Formula & Space group & Theory & Result \\
\hline
Zr5Sb3N & P6_3/mcm & r2SCAN meta-GGA & zirconium 4d density of states at the Fermi energy per eV per zirconium atom 0.95; antimony 5s density of states at the Fermi energy per eV per antimony atom 0.021; antimony 5p density of states at the Fermi energy per eV per antimony atom 0.11; nitrogen 2p density of states at the Fermi energy per eV per nitrogen atom 0.12 \\
Sr2FeAs2O6 & C2/m & r2SCAN+U & mean Bader charge on strontium atoms 1.60 e; mean Bader charge on iron atoms 1.49 e; mean Bader charge on arsenic atoms 1.62 e; mean Bader charge on oxygen atoms -1.32 e \\
NaPb2BiBr8 & P2/m & r2SCAN+rVV10 & effective hole mass along a direction tilted 21° from the c axis 0.70 m_0; effective hole mass parallel to b 0.89 m_0; hole effective mass at 21° from the a* axis 2.1 m_0 \\
Y2MgSe4 & Fd-3m & r2SCAN+rVV10 & electron effective mass 0.41 m_0 \\
Zr3CoNiCuAl3 & P-6 & r2SCAN meta-GGA & incompressibility 139 GPa \\
In3Te & I4/mmm & r2SCAN+rVV10 & DOS-weighted average of E − EF over occupied Te 5p states -2.84 eV \\
K4IrO5 & I4 & r2SCAN meta-GGA & formation energy from the elements -1.3 eV per atom \\
BaAu10Sn & Pmmm & r2SCAN meta-GGA & Ba-site Vzz 6.75 ×10²¹ V/m²; asymmetry parameter η of the Ba EFG tensor 0.54; absolute value of eQV_zz/h at the barium nucleus 38.5 MHz; highest nuclear quadrupole resonance frequency of barium 20.2 MHz; Sn-site Vzz 10.9 ×10²¹ V/m²; asymmetry parameter η of the Sn EFG tensor 0.82 \\
LuCuSn & P63/mmc & r2SCAN meta-GGA & ⟨V_Bader⟩(Lu) 15.8 Å³; ⟨V_Bader⟩(Cu) 17.6 Å³; ⟨V_Bader⟩(Sn) 28.1 Å³ \\
TiCoNiIn & F-43m & r2SCAN meta-GGA & imaginary part of the interband dielectric function at 3 eV 22; imaginary part of the interband dielectric function at 5 eV 8.8 \\
LaPd2Al8 & C2/m & r2SCAN meta-GGA & electronic density of states at the Fermi level N(EF) 0.18 per eV per atom \\
Ba8CoNb6O24 & P-3m1 & r2SCAN+U & saturation magnetic polarisation Js 0.063 T \\
RhPtZn3Sn2 & P63/mmc & r2SCAN meta-GGA & rhodium 4d density of states at the Fermi energy per eV per rhodium atom 0.43; platinum 5d density of states at the Fermi energy per eV per platinum atom 0.19; zinc 3d density of states at the Fermi energy per eV per zinc atom 0.009; tin 5s density of states at the Fermi energy per eV per tin atom 0.064; tin 5p density of states at the Fermi energy per eV per tin atom 0.43 \\
BaPt2InSn & P2_1/m & r2SCAN meta-GGA & G 17.8 GPa; Young's modulus (Y) 49.9 GPa; Poisson's ratio σ 0.40; ρ 10.4 g/cc; bulk modulus B 85.8 GPa; universal anisotropy 2.2 \\
MnTaNbO6 & P2_12_12 & r2SCAN+U & 3d orbital population per Mn atom (occupied states) 5.1; Mn 3d-band center vs. VBM (occupied states) -2.12 eV; 5d orbital population per Ta atom (occupied states) 2.3; Ta 5d-band center vs. VBM (occupied states) -4.83 eV; 4d orbital population per Nb atom (occupied states) 2.5; Nb 4d-band center vs. VBM (occupied states) -4.86 eV \\
LiVF3 & R3c & r2SCAN+U & electron DOS mass mde 0.38 m_0; effective density of states in the conduction band at 300 K 5.9e+18 per cm³; energy separation to the next conduction band of the same spin 0.73 eV; energy of the opposite-spin conduction band minimum above the CBM 0.67 eV; mh* 13 m_0; m*_DOS,h 7.6 m_0 \\